Simulation summary

Formula & Symmetry & Case & Functional & Remark & E$_{surf}$ [J m⁻²] \\
\hline
triclinic Mn$_4$Al$_{11}$ & - & (101) facet & r²SCAN & - & 1.47 \\
La$_4$SnTe$_3$ & #139 & (100) facet & r²SCAN+rVV10 & - & 0.64 \\
Y$_4$SiSe$_3$ & #139 & (001) facet & r²SCAN & - & 0.70 \\
AgCuZnGeTe4 & I-4 & (103) surface & r²SCAN+rVV10 & - & 0.48 \\
ZnRhB$_4$C$_{16}$N$_{16}$ & #12 & (100) facet & r²SCAN+rVV10 & - & 0.37 \\
Rb$_2$SeCl$_4$ & #139 & (213) facet & r²SCAN & - & 0.12 \\
Ba$_3$Mn$_2$O$_8$ & #166 & (01$\bar{1}$8) facet & r²SCAN+rVV10 & - & 0.78 \\
RaAg$_2$GeS$_4$ & #121 & (110) facet & r²SCAN & - & 0.51 \\
CuAuGa$_2$O$_4$ & #187 & (10$\bar{1}$0) facet & r²SCAN & - & 0.90 \\
CdInSbTe & #160 & (11$\bar{2}$0) facet & r²SCAN+rVV10 & - & 0.47 \\
InSb$_2$Se & #123 & (201) facet & r²SCAN+rVV10 & - & 0.41 \\
Nd$_2$HgO$_4$ & #12 & (100) facet & r²SCAN & - & 0.64 \\
WGe2 & P6222 & (22-43) surface & r²SCAN & - & 1.11 \\
orthorhombic MoGe$_2$ & - & (101) facet & r²SCAN & - & 1.83 \\
Ti$_5$Si$_4$ & #62 & (101) facet & GGA-PBEsol & - & 2.19 \\
monoclinic Ba$_2$BiTaO$_6$ & - & (001) facet & r²SCAN & - & 0.73 \\
LaHf$_3$N$_5$ & #63 & (001) facet & r²SCAN & - & 1.59 \\
BiCo$_2$O$_6$ & #162 & (10$\bar{1}$1) facet & r²SCAN & - & 0.88 \\
Zr2Sb2H & C2/m & (20-1) surface & r²SCAN+rVV10 & - & 0.94 \\
Mg2SiO4 & Fd-3m & (100) surface & r²SCAN & - & 1.61 \\
Sr2B2O5 & P21/c & (211) surface & r²SCAN & - & 0.58 \\
B19 NbPt & - & (111) facet & r²SCAN & - & 2.25 \\
Sr4Bi2O & I4mm & (110) surface & r²SCAN+rVV10 & - & 0.74 \\
SrBi$_2$ & #11 & (001) facet & r²SCAN+rVV10 & - & 0.57 \\
ordered Ta$_2$Se$_{0.5}$S$_{0.5}$ & #99 & (001) facet & r²SCAN+D4 & - & 0.23 \\
Pd$_2$AgGa & #123 & (102) facet & r²SCAN & - & 1.23 \\
ZrMoMn & #74 & (001) facet & r²SCAN & - & 2.36 \\
ScIr3B & Pm-3m & (100) surface & r²SCAN+rVV10 & - & 2.48 \\
BaNi$_2$Al$_3$ & #191 & (10$\bar{1}$1) facet, no spin & r²SCAN & perhaps lowered by a distortion & 0.66 \\
Ca$_4$ZnO$_5$ & #166 & (10$\bar{1}$7) facet & r²SCAN+rVV10 & - & 1.03 \\
LaIrCu & #74 & (101) facet & r²SCAN & - & 1.26 \\
Pt5Cu3 & R-3m & (0001) surface & r²SCAN & - & 1.66 \\